Simulation summary

With r2SCAN, we obtain for a neutral O monovacancy (V_O) in M'-type yttrium orthotantalate a vacancy-induced change in total magnetic moment of 0.00 Bohr magnetons.